Calculated properties

At the HSE06 ΔSCF on r2SCAN+rVV10 geometries level, a C atom (bonded to 2 H and 2 C; one of 2 alike) of intact adsorbed BuSH on bare (-111) surface of monoclinic HfO2 (coverage 0.76 per nm²) (remark: not checked against measurements) shows a core-level C 1s binding-energy shift (relative to C bonded to 2 H and 2 C in gaseous BuSH, the lower in binding energy of 2 such) of -0.73 eV.

At the r2SCAN on HSE06 geometries level, Ge_Zr-F_O in monoclinic ZrO2 (#14) (charge 0, spin 1/2, on the O site with 3 Zr at a mean 2.09 Å, about C1 symmetry, nucleus: O with 1 Ge at 1.89 Å and 3 Zr at 2.18 to 2.32 Å, 1.89 Å from the atom with the most spin) (remark: this charge is never the stable one; in a test radical the isotropic part was over 25% off the all-electron value) shows an isotropic ¹⁷O hyperfine coupling a of -29.3 MHz and an axial ¹⁷O hyperfine coupling b (A∥ = a + 2b) of -7.17 MHz.

At the r2SCAN+rVV10 level, the etch step (*N)3Si(NH2) + HF(g) + H2O(g) → (*N)2SiF(NH2) + *NH + H2O(g) (HF breaking the Si-N back bond, with H2O as the proton's relay) on (10-10) surface of β-Si3N4 terminated by NH2 (4.5 nm⁻²) and NH (4.5 nm⁻²) (1.32 nm² cell) shows a zero-point correction to the reaction energy (from the separated reactants to the separated products) of 0.11 eV.

According to r2SCAN + T-matrix and Boltzmann transport, Pd on C's site in 4H-SiC (P63mc) (4H polytype, hexagonal (h) C site, neutral, averaged over directions) (remark: this method missed its lab check) has a lattice thermal conductivity at 300 K (1e17 defects/cm³) of 423 W/(m K), a lattice thermal conductivity at 300 K (1e18 defects/cm³) of 391 W/(m K), a lattice thermal conductivity at 300 K (1e19 defects/cm³) of 291 W/(m K) and a lattice thermal conductivity at 300 K (1e20 defects/cm³) of 137 W/(m K).

At the RPBE//rev-vdW-DF2 level, CH3CH2OH* decomposition to CH3CHOH* and H* on the (111) face of rhodium carrying 1.9 acetylacetonate groups per square nanometer (1.57 nm² cell, acac: acetylacetonate) (remark: not checked against measurements) shows a reaction energy (each species adsorbed separately) of 0.50 eV.

At the harmonic transition-state theory on optB88-vdW//rev-vdW-DF2 level, the reaction Mo(C6H6)2* → Mo(cyclo[CCHCHCHCHCH])(C6H6)* + H* on Si-terminated tetragonal MoSi2(112) precovered with 6.1 Cl per nm² (1.65 nm² cell) (remark: the same calculation in rev-vdW-DF2 missed its lab check on clean surfaces' barriers; the surface itself rearranges; includes a transfer of charge that depends on the cell, and is probably overstated; the layer rearranges into a higher form than its reference, and a lower one may exist; the search may have missed a lower arrangement of the layer; may include a further rebuilding of the surface; only an estimate, as no saddle converged; may be too fast, as any rise to the separated fragments isn't counted) shows a log10 of the forward rate constant in s⁻¹ (200 °C) of -1.9, a log10 of the forward rate constant in s⁻¹ (300 °C) of 0.3 and a log10 of the forward rate constant in s⁻¹ (400 °C) of 2.0.

At the rev-vdW-DF2 level, a HfSSe (Se-Hf-S from the bottom) on SnS2 bilayer in AbC BcA stacking (sites lettered from the bottom, anions in capitals, strained to a common lattice) (remark: not checked against measurements) shows a valence band maximum relative to the vacuum above of -5.897 eV and a conduction band minimum relative to the vacuum above of -5.393 eV.

At the RPBE//rev-vdW-DF2 level, the RuF5 adsorbate on the Al termination of RuAl(100) with an existing C2H5 adlayer (4.7 C2H5 nm⁻²) (1.07 nm² cell) (remark: the same calculation in rev-vdW-DF2 missed its lab check on clean surfaces; the layer rearranges into a higher form than its reference, and a lower one may exist; it may split as it lands) shows an adsorption energy (negative if bound) of -5.87 eV and a change in adsorption energy from the clean surface (positive if weaker) of 1.90 eV.

According to optB88-vdW on rev-vdW-DF2 geometries, an ordered monolayer of the silanetriol C18H40O3Si (O-H* + R-Si(OH)3 → O-Si(OH)2R* + H2O, R = octadecyl) on hydroxylated rutile SnO2(110), with 4.7 terminal OH and 4.7 bridging OH per nm² (4.66 molecules per nm², 2 per cell) (remark: this kind of calculation missed its lab check; sensitive to the slab's thickness; such changes were mostly too negative; the silanes aren't cross-linked) has a change in work function on coating (the step in the vacuum level, with no band bending) of 0.06 eV.

According to PBEsol ΔSCF on HSE06 geometries, a Ga atom (bonded to 3 N at 1.87 to 1.89 Å and 1 H at 1.95 Å; bonded to the added H; 3.3 Å into the GaN from the interface at the N face (000-1) of GaN) at interstitial H (charge +1; 5.2 Å into the GaN from the interface at the N face (000-1) of GaN) in a stack of Si3N4 on polar-face GaN (remark: atoms' shifts narrowly missed their lab check; one small model of the interface) has a core-level Ga 2p binding-energy shift (relative to the same atom without the defect) of 1.17 eV, an initial-state part of the Ga 2p shift (relative to the same atom without the defect) of 1.28 eV and a final-state (screening) part of the Ga 2p shift (relative to the same atom without the defect) of -0.11 eV.

At the r2SCAN on HSE06 geometries level, Vac_As-Mg_Ga in zinc-blende GaAs (#216) (charge +1, spin 1/2, about C3v symmetry, nucleus: Ga with 3 As at 2.42 to 2.43 Å, with the most spin, mean of 3 alike) (remark: this charge is never the stable one; not fully relaxed) shows a net spin on the atom (in its Voronoi cell) of 0.179 electrons.

According to PBE0-D3(BJ)//ωB97X-D3(BJ), gaseous YCp2(SH) (name: bis(cyclopentadienyl)(sulfanyl)yttrium) (remark: not checked against measurements) has a vertical ionization energy of 8.26 eV, an adiabatic ionization energy of 7.74 eV, a vertical electron affinity of 0.31 eV, an adiabatic electron affinity of 0.46 eV and an anion vertical detachment energy of 0.53 eV.

According to hybrid DFT (HSE06), Co on Al's site in wurtzite AlN (P63mc) (charge 0, spin 2, about Cs symmetry) has a net spin on all the Al atoms of 0.10 electrons, a net spin on all the Co atoms of 3.04 electrons and a net spin on all the N atoms of 0.86 electrons.

At the detailed balance with unit sticking on rev-vdW-DF2 level, Ni(acac)2 adsorbed on Ni/Si-terminated NiSi(010) (axes b < a < c) (acac: acetylacetonate) (remark: this method missed its lab check on binding energies) shows a log10 of the desorption rate constant in s⁻¹ (200 °C) of -20.8, a log10 of the desorption rate constant in s⁻¹ (300 °C) of -13.8 and a log10 of the desorption rate constant in s⁻¹ (400 °C) of -9.0.

At the LAK ΔSCF on r2SCAN geometries level, an added O atom (bonded to 2 Al at 1.86 to 1.91 Å and 1 Ti at 1.97 Å; 1.9 Å into the amorphous Al2O3 from the electrode's outer plane) at interstitial O (1.9 Å into the amorphous Al2O3 from the electrode's outer plane) in a stack of amorphous Al2O3 between TiN(001) electrodes (remark: atoms' shifts narrowly missed their lab check; one small model of the interface; the stack has a lower, rebuilt form; includes a wider rearrangement of the stack; the oxide's binding energies are probably too high) shows a core-level O 1s binding energy (from the Fermi level, calibrated to one measured line) of 530.62 eV.

According to RPBE//rev-vdW-DF2, MoF6 on B-precovered Mo(110) (23.2 B/nm²) (1.12 nm² cell) (remark: the same calculation in rev-vdW-DF2 missed its lab check on clean surfaces) has an adsorption energy (negative if bound) of -0.22 eV and a change in adsorption energy from the clean surface (positive if weaker) of 1.24 eV.

According to DFT (r2SCAN), Sb at the [1-210](10-12) STGB in hcp Ru (tilt axis [1-210], boundary plane (10-12)) (substituting for Ru 3.4 Å from the boundary plane, one solute atom per 0.69 nm²) (remark: this method missed its lab check) has a segregation energy from a substitutional site in bulk Ru (negative if bound) of -0.09 eV.

At the PBE0-D3(BJ)/SMD//B3LYP-D4 level, the aqueous cleavage of the Si-Si bond of SiH-Si at a corner of a ten-atom cage cut from silicon and capped with H, as on a (111) face (a cluster model of silicon) by HF2⁻ with NH4⁺ (3 further explicit waters, etchant at 1 mol/L, its parts already together, associative path) (remark: this method missed its lab check; no saddle was found, so a constrained structure stands in for it) shows a Gibbs energy of the second transition state relative to the separated reactants (Si-Si breaks, 25 °C) of 125.2 kJ/mol.

According to hybrid DFT (HSE06), near-interfacial arsenic vacancy in the Al2O3/In0.5Ga0.5As(110) system (7.1 Å into the In0.5Ga0.5As from interface 1, the upper (110) face of In0.5Ga0.5As against Al2O3, at a site bonded to 2 Ga + 2 In) (remark: one site in one model; a metastable level; this method missed its lab check; includes rebonding) has a mass-weighted displacement ΔQ between the charge states (0/-1) of 13.4 amu^½ Å.

At the r2SCAN ΔSCF on r2SCAN+rVV10 geometries level, a C atom (in CH3O; bonded to 3 H and O) of the adsorbed product of the step MeOH → OMe* + H* (MeOH dissociates at a bond to H) on bare InAs(110) surface (coverage 0.64 per nm²) (remark: its lab check passed, but had no case like this; the product may have lower forms) shows a core-level C 1s binding energy (from the vacuum level of the adsorbate-free surface, calibrated to one measured line) of 290.00 eV.

At the DFT (r2SCAN) level, interstitial He in Ru2Al3 (I4/mmm) (another low site, He next to 1 Al and 1 Ru, 1.14 Å from the nearest ideal Al site) (remark: rough, from a coarse k-mesh) shows a relaxation volume of 9.9 Å³.

According to rev-vdW-DF2, scission of surface-bound CCN into surface-bound CN and a carbon adatom on Pt(111) has a C-C distance in the transition state (breaking bond) of 1.88 Å, a magnitude of the transition state's imaginary frequency (rigid slab) of 342 cm-1, a net Bader charge on the adsorbate in the transition state of -0.44 e and a zero-point correction to the forward barrier of -0.06 eV.

According to HSE06 on r2SCAN geometries, a Zn atom (bonded to 4 O; 2.55 Å from the defect) at interstitial H (charge -1; as a hydroxyl; nearest metals Zn at 2.4 Å, Ga at 2.5 Å, Zn at 2.6 Å, Ga at 2.6 Å and In at 3.1 Å) in amorphous InGaZnO_x (In/Ga/Zn molar ratio 1/4/1) (remark: such values missed their lab check; a learned potential made the glass; metals trap two of the electrons, and in HSE06 such forms are almost never as stable as charge +1; includes a lasting rearrangement of the glass) has a quadrupole coupling C_Q of ⁶⁷Zn of -26.1 MHz.

At the level of a mean-field microkinetic model on RPBE//rev-vdW-DF2 (worse than guessing on published processes), thermal ALD of TiSi2 on Si-terminated C49-TiSi2(021) (axes a < c < b) from Ti(N(CH3)2)2Cl2, then Si2H6 (doses: 10 Pa for 2 s then 100 Pa for 10 s, with 5 s purges) (remark: this model missed its lab check; growth from the precursor alone may be false; the model has no sink for the precursor's carbon, so any that stays limits growth; some by-products' volatility is assumed; no growth of TiSi2; that may be false, as this functional puts deposition too far uphill) shows a net Si growth per cycle (100 °C) of 0.00 atoms/nm², a net Ti growth per cycle (100 °C) of 0.00 atoms/nm², a net Si growth per cycle (200 °C) of 0.00 atoms/nm², a net Ti growth per cycle (200 °C) of 0.00 atoms/nm², a net Si growth per cycle (300 °C) of 0.0071 atoms/nm² and a net Ti growth per cycle (300 °C) of 0.00 atoms/nm².

According to r2SCAN molecular dynamics, the recoil ejection of AlF from the surface of clean Al(111) surface after addition of 10.9 F/nm² (kick along the outward normal to the group AlF as a whole with ligands that it shared with its neighbours, which has 6 Al-Al and 1 F-Al bonds to the surface and whose Al lies 4.28 Å below the highest atom, 0.83 nm² cell at 0 K, one trajectory after a recoil of 4.375 eV) has a greatest force pulling the AlF back of 2.35 eV/Å, a rise of the AlF at the greatest force of 0.57 Å, an angle of its flight from the normal (as the AlF comes clear) of 47 degrees, a kinetic energy of its lateral motion (as the AlF comes clear) of 0.10 eV, a kinetic energy of its rotation and vibration (as the AlF comes clear) of 0.05 eV and a kinetic energy of the slab (as the AlF comes clear) of 0.79 eV.

At the rev-vdW-DF2 level, the band of the rock of CH3 bonded to C (mixed with the twist of CH2 bonded to C and Ir; the highest in wavenumber of 3 such; 2 modes per cell) at the reacting site after the step ZnEt* → Zn* + Et* (earlier: ZnEt2 dissociates at its bond to Et) on clean Ir(111) (1.0 nm² cell) (remark: not checked against measurements; the product may have lower forms) shows an infrared intensity (per cell, field normal to the surface) of 0.0 km/mol.

At the PW6B95-D3(BJ)//ωB97X-D3(BJ) level, the product complex of the gas-phase oxygen transfer Rh(EtCp) + N2O → RhO(EtCp) + N2 (triplet) (remark: not checked against measurements) shows an enthalpy at 298 K relative to the separated reactants of -233.9 kJ/mol.

At the LAK on r2SCAN geometries level, an O atom (bonded to 1 In and 3 Zn; 2.93 Å from the defect) at an O vacancy with one H 2.7 Å away (charge -1; as H on metal; the missing O was bonded to 1 In, 1 Ga and 1 Zn; the metals nearest to the vacant site are Ga at 1.6 Å, Zn at 1.7 Å, In at 2.3 Å, Zn at 3.2 Å and Zn at 3.7 Å) in amorphous In-Ga-Zn oxide (In:Ga:Zn = 5:1:6) (remark: such values missed their lab check; a learned potential made the glass; it may ionize in a larger cell; metals trap two of the electrons, and in HSE06 such forms are almost never as stable as charge +1) shows a quadrupole coupling C_Q of ¹⁷O of 1.25 MHz.

At the r2SCAN+rVV10 level, the point defect K_Al in ordered Ga0.5Al0.5Sb (#115) (an ordered alloy) (remark: this charge state isn't settled) shows a distance from the K atom to its nearest neighbour, Sb (charge 0) of 2.99 Å and a displacement of the K atom from the lattice site (charge 0) of 1.34 Å.

At the PBE0-D4//rev-vdW-DF2 level, solid Gd(C5Me5)2(C6H8N) (C6H8N has SMILES Cc1ccc(C)[n-]1) (molecular crystal, space group P21/c, 4 formula units per primitive cell, hypothetical packing copied from the Y analogue) (remark: the same calculation in rev-vdW-DF2 missed its lab check on differences between like compounds) shows a static sublimation energy (no vibrations) of 125.0 kJ/mol, a sublimation enthalpy at 298 K (estimated as the static energy minus 2RT) of 120.1 kJ/mol and a D4 dispersion part of the static sublimation energy of 145.4 kJ/mol.

According to r2SCAN+rVV10, the reaction Hf-O + H2 → Hf-H + H-O of one molecule with one Hf-O bond in HfAl2O5 with an amorphous structure (mean over 3 typical bonds) (remark: barely checked against measurements; a learned potential made the glass; probably about 0.2 eV too low, to judge by coupled cluster on molecules; the search is unsure in glasses with a metal; at some sites the attacked bond doesn't fully break) has a transition-state energy (relative to the free gas and the empty glass) of 2.39 eV.

At the hybrid DFT (HSE06) level, N on O's site near the interface of amorphous SiO2 on amorphous InGaZnO4 (model 2) (3.5 Å into the amorphous InGaZnO4 from interface 2) (remark: one site in one model; a metastable level; includes a wider rearrangement of the stack; this method missed its lab check) shows a transition level above valence band of amorphous InGaZnO4 (+2/+1) of 1.26 eV.